Computed values

## oxidation of the Si-H bond of Si(OSiH3)3-H by Br2 in aqueous solution, Si(OSiH3)3-H modelling native SiOx on Si, +3 explicit H2O, 1 M etchant, 1-step oxidation
ωB97M-V/SMD//B3LYP-D4 results
remark: this method missed its lab check
gas-phase electronic part of the Gibbs energy barrier at 25 °C: -21.6 kJ/mol
continuum solvation part of the Gibbs energy barrier at 25 °C: 22.3 kJ/mol
zero-point part of the Gibbs energy barrier at 25 °C: 4.9 kJ/mol
thermal enthalpy part of the Gibbs energy barrier at 25 °C: 0.7 kJ/mol
entropic (-TΔS) part of the Gibbs energy barrier at 25 °C: 57.7 kJ/mol

## the aqueous oxidation of the Ge-Ge bond of GeH(GeH3)2-GeH3 (a cluster model of germanium) by ClO⁻, 3 further explicit waters, etchant at 1 mol/L, one-step oxidation
ωB97M-V/SMD//B3LYP-D4 results
remark: this method missed its lab check; only the oxidant's O transfer was searched, and its Cl transfer may be much faster; ωB97M-V's barriers for Ge and SiGe are far above those from measured etch rates
gas-phase electronic part of the Gibbs energy barrier at 25 °C: -9.8 kJ/mol
continuum solvation part of the Gibbs energy barrier at 25 °C: 66.1 kJ/mol
zero-point part of the Gibbs energy barrier at 25 °C: 7.1 kJ/mol
thermal enthalpy part of the Gibbs energy barrier at 25 °C: -1.1 kJ/mol
entropic (-TΔS) part of the Gibbs energy barrier at 25 °C: 60.8 kJ/mol

## cleavage of the Si–N bond in the silicon nitride model cluster Si(NHSiH3)(NH2)2-NH2 by aqueous HF2⁻ in the presence of NH4⁺, explicit solvation by 3 extra waters, 1 molar etchant in preassociated form, associative channel
ωB97M-V/SMD//B3LYP-D4 results
remark: this method missed its lab check; ωB97M-V's Si-N barriers are far below those from measured etch rates
gas-phase electronic part of the Gibbs energy barrier at 25 °C: 42.7 kJ/mol
continuum solvation part of the Gibbs energy barrier at 25 °C: -8.9 kJ/mol
zero-point part of the Gibbs energy barrier at 25 °C: -8.2 kJ/mol
thermal enthalpy part of the Gibbs energy barrier at 25 °C: 0.9 kJ/mol
entropic (-TΔS) part of the Gibbs energy barrier at 25 °C: -1.4 kJ/mol

## Zn–Te bond cleavage in Zn(OH)(H2O)2-TeH (a cluster model of ZnTe) by OH⁻ in aqueous solution, 3 additional explicit water molecules, 1 M etchant, hydrolysis
ωB97M-V/SMD//B3LYP-D4 results
remark: this method missed its lab check; the metal has fewer neighbors than in many solids, so may react far more easily than its film; the metal may hold too few waters; ωB97M-V's barriers on metals are below measured ones
gas-phase electronic part of the Gibbs energy barrier at 25 °C: 79.2 kJ/mol
continuum solvation part of the Gibbs energy barrier at 25 °C: -41.3 kJ/mol
zero-point part of the Gibbs energy barrier at 25 °C: -1.2 kJ/mol
thermal enthalpy part of the Gibbs energy barrier at 25 °C: -0.5 kJ/mol
entropic (-TΔS) part of the Gibbs energy barrier at 25 °C: 0.9 kJ/mol

## Si–O scission in Si(OH)3-OH(aq) by F⁻(aq), 4 additional explicit H₂O, etchant at 1 mol L⁻¹, associative reaction path
ωB97M-V/SMD//B3LYP-D4 results
remark: this method missed its lab check
gas-phase electronic part of the Gibbs energy barrier at 25 °C: -67.1 kJ/mol
continuum solvation part of the Gibbs energy barrier at 25 °C: 71.1 kJ/mol
zero-point part of the Gibbs energy barrier at 25 °C: 8.5 kJ/mol
thermal enthalpy part of the Gibbs energy barrier at 25 °C: -5.5 kJ/mol
entropic (-TΔS) part of the Gibbs energy barrier at 25 °C: 64.0 kJ/mol

## the aqueous oxidation of the Si-Ge bond of SiF3-Ge(GeH3)3 (a cluster model of SiGe) by H2O2, 3 further explicit waters, etchant at 1 mol/L, multistep oxidation
ωB97M-V/SMD//B3LYP-D4 results
remark: this method missed its lab check; ωB97M-V's barriers for Ge and SiGe are far above those from measured etch rates
gas-phase electronic part of the Gibbs energy barrier at 25 °C: -13.8 kJ/mol
continuum solvation part of the Gibbs energy barrier at 25 °C: 22.0 kJ/mol
zero-point part of the Gibbs energy barrier at 25 °C: 1.5 kJ/mol
thermal enthalpy part of the Gibbs energy barrier at 25 °C: -2.7 kJ/mol
entropic (-TΔS) part of the Gibbs energy barrier at 25 °C: 60.8 kJ/mol

## the aqueous cleavage of the Si-Si bond of SiF3-Si(GeH3)3 (a cluster model of SiGe) by OH⁻, 3 further explicit waters, etchant at 1 mol/L, associative path
ωB97M-V/SMD//B3LYP-D4 results
remark: this method missed its lab check
gas-phase electronic part of the Gibbs energy barrier at 25 °C: 54.3 kJ/mol
continuum solvation part of the Gibbs energy barrier at 25 °C: -5.0 kJ/mol
zero-point part of the Gibbs energy barrier at 25 °C: -3.7 kJ/mol
thermal enthalpy part of the Gibbs energy barrier at 25 °C: -2.2 kJ/mol
entropic (-TΔS) part of the Gibbs energy barrier at 25 °C: 5.6 kJ/mol

## Si-Si bond cleavage in Si(SiH3)F2-SiH3 (a cluster model of silicon) by HF2⁻ in aqueous solution, no further explicit waters, etchant at 1 mol/L, associative path
ωB97M-V/SMD//B3LYP-D4 results
remark: this method missed its lab check; with so few waters the barrier may be far off
gas-phase electronic part of the Gibbs energy barrier at 25 °C: 57.8 kJ/mol
continuum solvation part of the Gibbs energy barrier at 25 °C: 5.4 kJ/mol
zero-point part of the Gibbs energy barrier at 25 °C: -3.9 kJ/mol
thermal enthalpy part of the Gibbs energy barrier at 25 °C: -1.1 kJ/mol
entropic (-TΔS) part of the Gibbs energy barrier at 25 °C: 2.8 kJ/mol